1. Pb2PoSe (space group R-3m, No. 166): r2SCAN+rVV10 average volume per atom 32.5 Å³ per atom
2. NaMnCrBr6 (space group P312): r2SCAN+U+rVV10 smallest separation ΔE_min to the next band for near-edge hole states 0.01 eV, hole effective mass in the lightest direction 1.13 m₀, mh* along the heaviest direction 10.95 m₀, energy separation to the next band at the valence band maximum 0.32 eV
3. Pb3SnPo4 (space group Pm-3m, No. 221): r2SCAN meta-GGA shear modulus of elasticity 25 GPa, Young's modulus (Y) 61 GPa
4. TlNbCl6 (space group C2/c, No. 15): r2SCAN+rVV10 density ρ 4.12 g/cm³, energy relative to competing phases -45 meV per atom, E_coh 3.66 eV/atom
5. AgNO3·H2O (space group C2, No. 5): r2SCAN meta-GGA average volume per atom 11.1 Å³ per atom
6. MgPd2Tl (space group Fm-3m, No. 225): r2SCAN, for the best-conducting or the mean polarisation first plasmon energy Ep (best-conducting or mean polarisation) 10.62 eV
7. LiAg7 (space group Fm-3m, No. 225): r2SCAN meta-GGA theoretical bandgap 0.00 eV
8. NdRu2Ir2B4 (space group P42): r2SCAN+rVV10 maximum Drude plasma frequency 3.41 eV, plasma frequency ratio (largest/intermediate) 2.6
9. Li4ZnGaAl2 (space group P-4m2): GGA-PBEsol ρ(300 K) 7.6 uOhm cm
10. LiPtH2 (space group P4/mmm, No. 123): r2SCAN meta-GGA ρ(300 K) 4.0 uOhm cm
11. ScBr2O4(ClO2) (space group C2, No. 5): DFT-LDA average volume per atom 20.5 Å³ per atom
12. aluminium selenide (space group Cc, No. 9): HSE06 hybrid DFT theoretical Eg^dir 2.92 eV, density ρ 3.79 g/cm³, energy relative to competing phases 16 meV per atom [measured: band gap 3.1 eV (α, monoclinic), density 3.91 g/cm³ (monoclinic)]
13. SrAl2Te4 (space group I422, No. 97), carriers: electrons: a calculation of masses (PBEsol's bands fitted to HSE06's, without spin-orbit coupling) smallest principal electron effective mass (HSE06) 0.26 m₀, me* (HSE06, heaviest direction) 0.31 m₀, electron density-of-states effective mass (HSE06) 0.29 m₀, assured electron DOS mass mde calculated with the HSE06 hybrid functional 0.29 m₀, HSE06 conduction-band complexity factor 1.0, assured electron complexity factor (HSE06) 1.0
14. PdAl2 (space group Fm-3m): r2SCAN meta-GGA plasma energy (minimum over polarisation directions) 8.53 eV, solar absorptance of a flat surface 17 %, −ε′/ε″ (633 nm) 5.09, optical reflectance for 633 nm light 91 %, luminous transmittance in daylight (10 nm film) 60 %, reflectivity difference ΔR between polarisations at λ = 633 nm 0 points
15. SrMg2WN4 (space group I-42m, No. 121), temperature: 300: Boltzmann equation in PET-MAD, on a structure that the potential relaxed and DFT didn't isotropic average of the lattice thermal conductivity κl at 300 K from MLP-based BTE calculations 10.67 W m-1 K-1, lattice contribution to the thermal conductivity at 300 K, maximum over all directions (Boltzmann transport, machine-learnt potential) 12.44 W m-1 K-1, κL along the lowest-κ direction at 300 K (MLIP, BTE) 7.12 W m-1 K-1, κL,max/κL,min at 300 K (MLIP, BTE) 1.75, direction-averaged LTC in the isotopically pure limit at 300 K (MLP-based phonon BTE) 10.83 W m-1 K-1, average phonon linewidth-to-frequency ratio at 300 K from the Boltzmann transport equation with a machine-learned interatomic potential 1.3 %
16. Li2GaBi (space group Fm-3m, No. 225): r2SCAN+rVV10 magnetic moment per atom 0.00 μB/atom